Simulation summary

compound; symmetry; system; theory; remark; substitution energy [eV]
zinc-blende ZnS; F-43m; Ti substituting for Zn, 1 in 16; PBEsol; -; 0.56
Sb2Se2Te; #166; Pd-on-Sb substitution (Pd_Sb), 1 of 14 replaced; SevenNet-0 (machine-learned potential); doubtful: it includes the strain energy of another functional's geometry; -0.12
Mg7Y3Ru; #194; Ni-on-Ru substitution (Ni_Ru), 1 of 4 replaced; vdW-DF2; -; 0.19
Mg2CdZnS4; #121; Ga-on-Cd substitution (Ga_Cd), 1 of 4 replaced; r2SCAN+D3(BJ)-ATM; -; 1.41
CuBS2; I-42d; Hg substituting for Cu, 1 in 8; HSE06; doubtful: it includes the strain energy of another functional's geometry; 3.53
Zr2Ti2VN5; #166; Hf-on-Zr substitution (Hf_Zr), 1 of 8 replaced; OFR2; doubtful: it includes the strain energy of another functional's geometry; -0.19
Ba3Ga2Ge2; Immm; Pb substituting for Ga, 1 in 10; r2SCAN+rVV10; doubtful: it includes the strain energy of another functional's geometry; 0.28
Cs2Zn3S4; Ibam; Al substituting for Zn (site 2 of 2), 1 in 12; r2SCAN; -; 1.25